First-principles data

| formula | symmetry | system | theory | remark | calculated band gap [eV] | experimental value |
|---|---|---|---|---|---|---|
| Mg3Zn5S8 | P3m1 | - | DFT-HSE06 | - | 3.53 | - |
| Au₂ZnSiTe₄ | I4̄ | - | B3PW91 | - | 0.86 | - |
| CaAgZnSi₂ | I4̄m2 | +3% biaxial strain in the (001) plane, other dimensions held | HSEsol | - | 0.00 | - |
| ordered AgZn₀.₅Cd₀.₅ | I4̄m2 | on the lattice of Ag2ZnIn | DFT-HSE06 | - | 0.00 | - |
| P₂Se | P2₁/m | +0.75% biaxial strain in the (001) plane | mBEEF | - | 0.53 | - |
| Sr₂PtO₄ | Cmmm | on the lattice of Ca2PtO4 | DFT-HSE06 | - | 2.47 | - |
| ordered Hf₀.₅Zr₀.₅Cl₂ | Pm | - | BEEF-vdW | - | 0.85 | - |
| Ca2Ag3Au | R-3m | - | DFT-HSE06 | - | 0.00 | - |
| Li₂AgAsS₄ | I4̄2m | +3% biaxial strain in the (100) plane | HSE03+SOC | - | 2.28 | - |
| TaPtIn | F4̄3m | - | DFT (LDA) | - | 1.00 | - |
| Ge₃S₂Se₄ | P3̄m1 | - | HSE12s | doubtful | 0.25 | - |
| PtNiRu₂ | P4/mmm | - | HSEsol | - | 0.00 | - |
| BaSrCa₂Li | P4/mmm | - | DFT-HSE06 | - | 0.00 | - |
| TiPtCu | P4/nmm | on the lattice of TiPtAu | DFT-HSE06 | - | 0.00 | - |
| ordered In₀.₇₅Al₀.₂₅As₀.₅Sb₀.₅ | Cmm2 | - | optB86b-vdW | - | 0.00 | - |
| CsPbO₆I | P312 | - | DFT-HSE06 | - | 3.07 | - |
| LiMn₃S₄F₂ | P3̄m1 | - | DFT-HSE06 | - | 0.00 | - |
| TiAs₂O₆F₂ | P3̄ | on the lattice of TiP2O6F2 | rVV10 | - | 3.08 | - |
| ScHOSe | P2₁/m | - | DFT-PBEsol | - | 1.23 | - |
| In₃Ga₄P₆As | R3m | - | HLE16 | - | 1.21 | - |
| ordered In₀.₆Al₀.₄Sb | I4̄m2 | - | DFT-HSE06 | - | 0.97 | - |
| AlB₂N₃ | I4̄m2 | at 1.5 GPa | LAK | - | 4.30 | - |
| Lu₂AgSn | Fm3̄m | - | DFT-HSE06 | - | 0.00 | - |
| As2SSe2 | R-3m | +3% biaxial strain in the (0001) plane, other dimensions held | vdW-DF-cx | - | 0.16 | unstrained As2SSe2 (amorphous): optical gap 1.62 eV (298 K, photon energy where absorption coefficient is about 8 cm-1, optical transmission) |
| Y₂AlN₃ | Immm | +2.4% biaxial strain in the (010) plane | DFT-HSE06 | - | 1.57 | - |
| Cd₃Pt₆CoNi₂ | C2/m | - | AM05 | - | 0.00 | - |
| NiAl₄Ge | P4/mmm | - | DFT-HSE06 | - | 0.00 | - |
| YTi₂ | R3̄m | - | optB86b-vdW | - | 0.00 | - |
| ordered In₀.₅Ga₀.₅Te | P4/mmm | at 1.5 GPa | DFT (LDA) | - | 0.00 | - |
| AgSc₂Au | Fm3̄m | - | DFT-HSE06 | - | 0.00 | - |
| CaGa₂SiN₄ | I4̄2m | - | DFT-HSE06 | - | 3.10 | - |
| NbRh₂Pt | P4/mmm | - | DFT-HSE06 | - | 0.00 | - |